CCSD(T)//PBE0-D3(BJ) predicts that the gas-phase reaction Al(acac)(CH3)2 → Al(CH3C(O)CHC(CH2)O)(CH3) + CH4 (acac: acetylacetonate) (remark: the same calculation in ωB97M-V missed its lab check) has a molar enthalpy of reaction at 298 K of 83.0 kJ/mol.
ωB97M-V//PBE0-D3(BJ) predicts that the gas-phase reaction GeCl3(NiPr2) → GeCl3(NHiPr) + propene (remark: not checked against measurements) has a reaction enthalpy change, ΔH_rxn (298 K) of 65.3 kJ/mol, a Gibbs energy change on reaction at 298 K and 1 bar of 7 kJ/mol, a Gibbs energy change on reaction at 500 K and 1 bar of -33 kJ/mol and a Gibbs energy change on reaction at 700 K and 1 bar of -72 kJ/mol.
PBE0-D3(BJ)//ωB97X-D3(BJ) gives the gas-phase ligand exchange ZrF4 + AlH3 → ZrHF3 + AlH2F (remark: not checked against measurements) an enthalpy change from reactants to products at 298 K of 34.9 kJ/mol.
r2SCAN-D4//PBE0-D3(BJ) predicts that the gas-phase reaction cyclo[CH2CH2CH2CHCH] → cyclo[CH2CHCH2CHCH] + H (remark: not checked against measurements) has a molar enthalpy of reaction at 298 K of 377.0 kJ/mol.
PBE0-D3(BJ)//ωB97X-D3(BJ) predicts that the vapor-phase abstraction reaction of PtF6 with hydrogen atoms producing PtF5 and HF (remark: the same calculation in ωB97M-V missed its lab check on transition metals' reaction enthalpies; strong spin-orbit coupling is left out) has an enthalpy change from reactants to products at 298 K of -350.0 kJ/mol.
r2SCAN-D4//ωB97X-D3(BJ) predicts that gas-phase silyl group transfer between RuCl4 and Si2H6 producing Ru(SiH3)Cl3 and SiH3Cl (remark: not checked against measurements; a ground state's spin is unsure; a species has a lower, rearranged form) has an enthalpy change from reactants to products at 298 K of -119.2 kJ/mol.
PBE0-D3(BJ)//ωB97X-D3(BJ) gives the gas-phase oxidative addition Rh(C2H4)Cp + H2O → RhH(C2H4)Cp(OH) (remark: the same calculation in ωB97M-V missed its lab check on transition metals' reaction enthalpies) an enthalpy change from reactants to products at 298 K of -15.3 kJ/mol.
ωB97M-V//PBE0-D3(BJ) predicts that the gas-phase reaction Si2H6 → SiH(SiH3) + H2 has a reaction enthalpy change, ΔH_rxn (298 K) of 231.3 kJ/mol, a Gibbs energy change on reaction at 298 K and 1 bar of 189 kJ/mol, a Gibbs energy change on reaction at 500 K and 1 bar of 160 kJ/mol and a Gibbs energy change on reaction at 700 K and 1 bar of 131 kJ/mol.
CCSD(T)//PBE0-D3(BJ) gives the gas-phase reaction AsH2(OEt) → AsH + EtOH (remark: not checked against measurements) a reaction enthalpy change, ΔH_rxn (298 K) of 131.0 kJ/mol.
ωB97M(2)//PBE0-D3(BJ) gives the gas-phase reaction GeH3(nPr) → GeH2 + C3H8 (remark: not checked against measurements) a reaction enthalpy change, ΔH_rxn (298 K) of 137.0 kJ/mol.
CCSD(T)//PBE0-D3(BJ) gives the gas-phase reaction SnH3(OH) → SnH2 + H2O (remark: not checked against measurements) a reaction enthalpy change, ΔH_rxn (298 K) of 84.1 kJ/mol.
ωB97M-V//ωB97X-D3(BJ) gives gas-phase silyl group transfer between CoCl2 and SiH4 producing Co(SiH3)Cl and HCl (remark: not checked against measurements) an enthalpy change from reactants to products at 298 K of 142.9 kJ/mol, a molar Gibbs energy change on reaction at 100 °C and a pressure of 1 bar of 135.9 kJ/mol, a molar Gibbs energy change on reaction at 200 °C and a pressure of 1 bar of 133.8 kJ/mol, a molar Gibbs energy change on reaction at 300 °C and a pressure of 1 bar of 131.7 kJ/mol and a molar Gibbs energy change on reaction at 400 °C and a pressure of 1 bar of 129.4 kJ/mol.
PW6B95-D3(BJ)//ωB97X-D3(BJ) predicts that the gas-phase protolysis Mo(CH2CHCH2)Cp(CO)2 + HI → MoCpI(CO)2 + CH3CHCH2 (remark: the same calculation in ωB97M-V missed its lab check on transition metals' reaction enthalpies) has an enthalpy change from reactants to products at 298 K of -6.5 kJ/mol.
ωB97M-V//PBE0-D3(BJ) predicts that the gas-phase reaction WCl6 + HF → WFCl5 + HCl has a reaction enthalpy change, ΔH_rxn (298 K) of -32.0 kJ/mol, a Gibbs energy change on reaction at 298 K and 1 bar of -37 kJ/mol, a Gibbs energy change on reaction at 500 K and 1 bar of -41 kJ/mol and a Gibbs energy change on reaction at 700 K and 1 bar of -45 kJ/mol.
PW6B95-D3(BJ)//ωB97X-D3(BJ) predicts that the gas-phase oxidative addition Ir(EtCp) + CH3OH → IrH(CH3O)(EtCp) (remark: the same calculation in ωB97M-V missed its lab check on transition metals' reaction enthalpies; strong spin-orbit coupling is left out) has an enthalpy change from reactants to products at 298 K of -271.5 kJ/mol.
PW6B95-D3(BJ)//ωB97X-D3(BJ) gives the gas-phase reaction CH3C(O)OH + Si(CH3)(OSiH3)3 → CH4 + Si(OSiH3)3(OC(O)(CH3)) (second reactant: a molecular model of a methyl; surface modeled: a low-k organosilicate) (remark: not checked against measurements) an enthalpy change from reactants to products at 298 K of -109.2 kJ/mol.
CCSD(T)//ωB97X-D3(BJ) predicts that the gas-phase oxidative addition MoCl4 + H2O → MoH(OH)Cl4 (remark: the same calculation in ωB97M-V missed its lab check on transition metals' reaction enthalpies) has an enthalpy change from reactants to products at 298 K of 104.4 kJ/mol.
CCSD(T)//PBE0-D3(BJ) predicts that the gas-phase reaction Pt(MeCp)HMe2 → Pt(MeCp)Me + CH4 (remark: not checked against measurements; a ground state's spin is unsure) has a reaction enthalpy change, ΔH_rxn (298 K) of 96.0 kJ/mol.
ωB97M-V//PBE0-D3(BJ) gives the gas-phase reaction IrCl(cod) + SiH4 → IrH(cod) + SiH3Cl (cod: 1,5-cyclooctadiene) (remark: not checked against measurements) a reaction enthalpy change, ΔH_rxn (298 K) of 47.4 kJ/mol, a Gibbs energy change on reaction at 298 K and 1 bar of 43 kJ/mol, a Gibbs energy change on reaction at 500 K and 1 bar of 38 kJ/mol and a Gibbs energy change on reaction at 700 K and 1 bar of 34 kJ/mol.
CCSD(T)//ωB97X-D3(BJ) predicts that the gas-phase reaction HCl + SiH(OSiH3)3 → H2 + SiCl(OSiH3)3 (second reactant: a molecular model of a hydride; surface modeled: silica) (remark: not checked against measurements) has an enthalpy change from reactants to products at 298 K of -91.9 kJ/mol.
ωB97M-V//PBE0-D3(BJ) gives the gas-phase reaction V(OMe)4 + H2O → V(OH)(OMe)3 + MeOH (remark: not checked against measurements) a reaction enthalpy change, ΔH_rxn (298 K) of 10.6 kJ/mol, a Gibbs energy change on reaction at 298 K and 1 bar of 5 kJ/mol, a Gibbs energy change on reaction at 500 K and 1 bar of -1 kJ/mol and a Gibbs energy change on reaction at 700 K and 1 bar of -7 kJ/mol.
ωB97M(2)//PBE0-D3(BJ) gives the gas-phase reaction CH2NCCH → CH2N + CHC (remark: not checked against measurements) a molar enthalpy of reaction at 298 K of 454.8 kJ/mol.
ωB97M-V//ωB97X-D3(BJ) predicts that the gas-phase ligand exchange Rh(CH2CHCH2)(CO)2 + Al(CH3)3 → Rh(CH3)(CO)2 + Al(CH2CHCH2)(CH3)2 (remark: not checked against measurements) has an enthalpy change from reactants to products at 298 K of 151.8 kJ/mol, a molar Gibbs energy change on reaction at 100 °C and a pressure of 1 bar of 142.2 kJ/mol, a molar Gibbs energy change on reaction at 200 °C and a pressure of 1 bar of 139.1 kJ/mol, a molar Gibbs energy change on reaction at 300 °C and a pressure of 1 bar of 135.9 kJ/mol and a molar Gibbs energy change on reaction at 400 °C and a pressure of 1 bar of 132.6 kJ/mol.
ωB97M-V//PBE0-D3(BJ) gives the gas-phase reaction AlH2(NEtMe) → AlH3 + MeN=CHMe (remark: not checked against measurements) a reaction enthalpy change, ΔH_rxn (298 K) of 169.9 kJ/mol, a Gibbs energy change on reaction at 298 K and 1 bar of 126 kJ/mol, a Gibbs energy change on reaction at 500 K and 1 bar of 96 kJ/mol and a Gibbs energy change on reaction at 700 K and 1 bar of 66 kJ/mol.
ωB97M-V//ωB97X-D3(BJ) predicts that the gas-phase protolysis MoOCl4 + HN(CH3)2 → MoO(N(CH3)2)Cl3 + HCl (remark: this method missed its lab check on transition metals' reaction enthalpies) has an enthalpy change from reactants to products at 298 K of -49.3 kJ/mol, a molar Gibbs energy change on reaction at 100 °C and a pressure of 1 bar of -45.2 kJ/mol, a molar Gibbs energy change on reaction at 200 °C and a pressure of 1 bar of -43.7 kJ/mol, a molar Gibbs energy change on reaction at 300 °C and a pressure of 1 bar of -42.3 kJ/mol and a molar Gibbs energy change on reaction at 400 °C and a pressure of 1 bar of -40.9 kJ/mol.
PW6B95-D3(BJ)//ωB97X-D3(BJ) predicts that the gas-phase oxidative addition Ir(MeCp) + H2O → IrH(MeCp)(OH) (remark: the same calculation in ωB97M-V missed its lab check on transition metals' reaction enthalpies; strong spin-orbit coupling is left out) has an enthalpy change from reactants to products at 298 K of -270.6 kJ/mol.
PW6B95-D3(BJ)//ωB97X-D3(BJ) gives the ligand-exchange pathway from MoOCl4 + AlH(CH3)2 to MoH(O)Cl3 + Al(CH3)2Cl in the gas phase (remark: not checked against measurements) an enthalpy change from reactants to products at 298 K of -117.0 kJ/mol.
CCSD(T)//ωB97X-D3(BJ) predicts that the formation of GaF2 and CH3F from GaF3 and CH3 via gas-phase abstraction has an enthalpy change from reactants to products at 298 K of 65.3 kJ/mol.
r2SCAN-D4//ωB97X-D3(BJ) predicts that the ligand-exchange pathway from MoO2Cl2 + SiH2Cl2 to MoH(O)2Cl + SiHCl3 in the gas phase (remark: not checked against measurements) has an enthalpy change from reactants to products at 298 K of 43.8 kJ/mol.
ωB97M-V//ωB97X-D3(BJ) gives the gas-phase abstraction Ir(EtCp)(cod) + H → Ir(cyclo[C(CH2CH2)CHCHCHCH])(cod) + H2 (cod: 1,5-cyclooctadiene) (remark: this method missed its lab check on transition metals' reaction enthalpies) an enthalpy change from reactants to products at 298 K of -7.7 kJ/mol, a molar Gibbs energy change on reaction at 100 °C and a pressure of 1 bar of -16.8 kJ/mol, a molar Gibbs energy change on reaction at 200 °C and a pressure of 1 bar of -19.7 kJ/mol, a molar Gibbs energy change on reaction at 300 °C and a pressure of 1 bar of -22.7 kJ/mol and a molar Gibbs energy change on reaction at 400 °C and a pressure of 1 bar of -25.9 kJ/mol.
r2SCAN+rVV10//PBE0-D3(BJ) predicts that the gas-phase reaction cyclo[CH2CH2CH2CHCH] → CpH + H2 (remark: not checked against measurements) has a molar enthalpy of reaction at 298 K of 99.1 kJ/mol.
ωB97M-V//PBE0-D3(BJ) gives the gas-phase reaction Rh(CH2CHCHCH2)Cp → RhCp + CH2CHCHCH2 (remark: not checked against measurements; unsure, as CCSD(T) disagrees) a molar enthalpy of reaction at 298 K of 305.1 kJ/mol.